[PET-OMAD-S (machine-learned potential)] HfCSi4N8 (space group Pm): heat of formation = -0.77 eV per atom
[GGA-PBE] WNbB2 (space group Amm2) (remark: doubtful: it includes the strain energy of another functional's geometry): heat of formation = -0.63 eV per atom
[GGA-PBEsol] SnNiAg2 (space group Fm-3m): heat of formation = 0.15 eV per atom
[r2SCAN meta-GGA] Sn3GeO8 (space group Immm) (remark: doubtful: it includes the strain energy of another functional's geometry): heat of formation = -1.89 eV per atom
[GGA-PBEsol] NbRb2Cl6 (space group Fm-3m): heat of formation = -1.68 eV per atom; vs observed: formation enthalpy -1619 kJ/mol
[GGA-PBEsol] CuRh (space group R-3m) (remark: doubtful: it includes the strain energy of another functional's geometry): heat of formation = 0.09 eV per atom
[PET-MAD-S 1.6 (machine-learned potential)] YScAlN3 (space group P3m1): heat of formation = -1.74 eV per atom
[rev-vdW-DF2] PbCdCu2Se4 (space group P4mm): heat of formation = -0.06 eV per atom
[PW91] cubic CsI: heat of formation = -1.68 eV per atom; vs observed: formation enthalpy -337 kJ/mol (298 K)
[MACE-MPA-0+D3(BJ) (machine-learned potential)] ordered SrHf0.5Zr0.5O3 (space group P4/m): heat of formation = -3.56 eV per atom
[rVV10] Sn4Cu3Pt (space group P2/m) (remark: doubtful: it includes the strain energy of another functional's geometry): heat of formation = -0.11 eV per atom
[GGA-PBE] MoHfN2 (space group P-6m2): heat of formation = -0.83 eV per atom
[SevenNet-0 (machine-learned potential)] Zn2HgS2Se (space group P3m1): heat of formation = -0.54 eV per atom
[vdW-DF-cx] VScF6 (space group P-31m): heat of formation = -3.34 eV per atom
[r2SCAN meta-GGA] Ga2InScSe6 (space group P-3m1): heat of formation = -0.87 eV per atom
[GGA-PBE] NbVO4 (space group Cmmm): heat of formation = -2.51 eV per atom
[LAK] Cr2AlCuSe6 (space group R3) (remark: doubtful: it includes the strain energy of another functional's geometry): heat of formation = -0.50 eV per atom
[GGA-PBE] MnYMg4 (space group Cmcm): heat of formation = 0.07 eV per atom
[PET-OMat-S (machine-learned potential)] PbMgSSe (space group P4/mmm): heat of formation = -0.76 eV per atom
[MACE-MPA-0 (machine-learned potential)] InCu4Ag (space group P-6m2): heat of formation = 0.12 eV per atom
[DFT-LDA] Sc2Ge2Te5 (space group P3m1), 14% unlike-species pairs, P3m1 ordering (remark: doubtful: it includes the strain energy of another functional's geometry): heat of formation = -0.65 eV per atom
[PW91] Ni3CoGeSi3 (space group Pm) (remark: doubtful: it includes the strain energy of another functional's geometry): heat of formation = -0.44 eV per atom
[r2SCAN meta-GGA] NbZrSrLiO6 (space group F-43m): heat of formation = -3.15 eV per atom
[GGA-PBEsol] 4H-ZnS (space group P63mc), P63mc (form 1) before relaxation: heat of formation = -0.90 eV per atom; vs observed: ZnS (sphalerite, F-43m): formation enthalpy -205.98 kJ/mol, or -1.0674 eV/atom (298.15 K)